Calculations on trigonal P2PbSe6Sn2 (space group P-3) with HSE06 hybrid DFT (remark: doubtful: it includes the strain energy of another functional's geometry) yield a mixing energy relative to Sn3P2Se6 and Pb3P2Se6 in the P-3 structure of 2.601 meV/atom.